Computed values

According to PBE, the Mg-Sn compound Mg₃Sn [P6₃/mmc] has a softest optical mode frequency at q = 0 (negative if unstable) of 77.00 cm⁻¹. According to r2SCAN, a (10-10) slab of Pd-Ni compound PdNi₂ [P-3m1] (6.9 Å thick) (remark: doubtful: it includes the strain energy of another functional's geometry) has a surface energy σ of 1.97 J m⁻². According to PBEsol, the antifluorite Mg₂Sn (111) surface (11.7 Å thick) has a calculated E_g^dir of 0.978 eV. In the lab, bulk Mg2Sn (Fm-3m) shows a smallest direct gap of 1.2 eV. According to r2SCAN+D3(BJ), a sheet of Cu2SO4 [Fddd] (3 layers) has a cleavage energy of 0.61 J m⁻². According to SevenNet-l3i5 (machine-learned potential), F substituting for O (next to 1 Ge and 2 Si) in GeSiO4 [Cmmm] (1 in 16) has a ΔE_sub of 0.35 eV. According to PBE, the Ta₂AsP (010) surface [Imm2] (5.1 Å thick) has a density of states within about 0.2 eV of the Fermi energy of 0.814 states/eV per atom. According to r2SCAN, a (001) surface slab of Ba₂IrO₄ (barium iridium oxide) (~13 Å thick, indexed on the ordered crystal's axes, outermost Ba replaced by Pb) has a density of states within about 0.2 eV of the Fermi energy of 0.529 states/eV per atom. At the PBE level, B2 CoFe [Pm-3m] shows a magnetic moment of 2.27 μB/atom. Measurements on CoFe (Pm-3m) find a saturation moment per atom of 2.35 μB (CsCl type (B2), atomically ordered). At the LDA level, the InGaAsSb (11-20) surface [R3m] (4.3 Å thick) shows an electron affinity (EA) of 3.93 eV. According to PBEsol, a neutral O interstitial in PdAu [R-3m] (under +0.8% of biaxial strain in the (0001) plane ({111} on the underlying cubic axes), 32-atom cell) has a density of states within about 0.4 eV of the Fermi energy of 0.636 states/eV per atom. According to HSE06@PBE, the (001) surface of ZrGeO4 [I41/a] (10.5 Å film) has a calculated electronic band gap of 5.85 eV. According to PBE, a neutral Ge vacancy (next to 1 Ge and 3 Si) in SiGe [P3m1] (32-atom cell, Ge-rich) (remark: doubtful: it includes the strain energy of another functional's geometry) has an energy of formation of 2.70 eV. According to r2SCAN, Ni substituting for Co (6-fold site) in Co9S8 [Fm-3m] (1 in 18) has a unit-cell edge length a of 9.752 Å, a ⟨d_NN⟩ (dopant site, 6-fold coordination) of 2.368 Å and a relative variation of the volume per atom of 1.063 %. According to MACE-MPA-0 (machine-learned potential), BaSrZrSnO6 [Pmmm] has a heat of formation of -2.85 eV atom⁻¹. At the PBEsol level, OsSbS [P2₁/c] shows an atomic volume of 18.4 Å³ per atom. At the WC level, Mg₂ZnO₃ (magnesium zinc oxide) [P-3m1] (remark: doubtful: it includes the strain energy of another functional's geometry) shows a heat of formation of -2.30 eV atom⁻¹. According to PBE, the alpha-cristobalite-like CO₂ (001) surface (7.1 Å thick) has a surface energy σ of -0.73 J m⁻². According to BLYP, a (11-20) slab of LuYO₃ (lutetium yttrium oxide) [P3m1] (5.4 Å thick) has an electron affinity (EA) of 1.55 eV. According to EAM (force field), the α-Zr (10-10) surface (5.5 Å thick) (remark: doubtful: the cell's symmetry or starting geometry may have kept it from a lower structure) has a surface energy σ of 1.64 J m⁻². In the lab, Zr (α (hcp), P63/mmc) shows a mean surface energy of 1.9 J/m². According to PBEsol, a neutral Nb-on-Mo antisite defect in NbMoSe₄ (niobium molybdenum selenide) [P-6m2] (24 atoms/cell) (remark: doubtful) has a density of states within about 0.4 eV of the Fermi energy of 0.522 states/eV per atom. According to LAK, a neutral Ag-on-Li antisite (next to 8 Li) in Li3Ag [Fm-3m] (32-atom cell) has a density of states within about 0.4 eV of the Fermi energy of 0.337 states/eV per atom. According to PBEsol, C incorporated on the P sublattice in TlGaPAs [Pmm2] (biaxial ε_∥ = -0.75% on (001) ≡ {001}_tet, 25% C) has a unit-cell edge length a of 4.050 Å, a unit cell dimension b of 4.092 Å, a unit-cell edge length c of 5.722 Å, a ⟨d_NN⟩ (dopant site, 4-fold coordination) of 2.174 Å and a relative variation of the volume per atom of -3.496 %. At the PBE level, P substituting for Ge (next to 4 Pb) in SnPb2CGe2 [P3m1] (12.5% P) shows a unit-cell edge length a of 4.241 Å, a unit-cell edge length c of 10.56 Å, a ⟨d_NN⟩ (dopant site, 4-fold coordination) of 2.716 Å and a relative variation of the volume per atom of -0.428 %. At the SevenNet-l3i5 (machine-learned potential) level, a neutral Ga-on-Al antisite defect in Ga₂AlAs₃ (gallium aluminum arsenide) [P3m1] (24-site supercell, all Δμ = 0 relative to the elemental phases) shows an energy of formation of 0.31 eV. According to PBEsol, a neutral Zr interstitial in t-ZrO₂ (supercell of 24 atoms, under oxygen-rich conditions) has an energy of formation of 13.17 eV. At the PBE level, neutral Cu at an interstitial site in Ca₂SnPCl₃ [P4/mmm] (28-site supercell, all Δμ = 0 relative to the elemental phases) shows an energy of formation of 2.95 eV. At the r2SCAN level, a (110) surface slab of MnFePdSi (manganese iron palladium silicide) (roughly 8 Å in thickness, outermost Fe sites occupied by Co) shows a magnetic moment of 1.35 μB/atom. According to HSE06, a (10-10) film of MgTe (about 7 Å thick) has a calculated electronic band gap of 2.19 eV. According to PET-OMat-S (machine-learned potential), a neutral As-on-P antisite defect in CaFe₂PAs [I4mm] (25-site supercell, all Δμ = 0 relative to the elemental phases) has an energy of formation of 0.92 eV. At the PET-OMat-S (machine-learned potential) level, SrAg2AlSb [I4mm] shows a Hill shear modulus of 21.87 GPa, a Young's modulus E in the Hill approximation of 57.38 GPa, an elastic stiffness coefficient c11 of 79.84 GPa, an elastic stiffness coefficient c12 of 26.83 GPa, an elastic stiffness coefficient c13 of 43.05 GPa and an elastic stiffness coefficient c33 of 74.03 GPa. According to PW91+U, a sheet of CrSBr [Pmmn] (1 layer) has a maximum atom-resolved spin moment of 2.988 μ_B. According to SevenNet-0 (machine-learned potential), the scheelite-type YCrO₄ (001) surface (11.1 Å thick) has a surface energy σ of 0.47 J m⁻².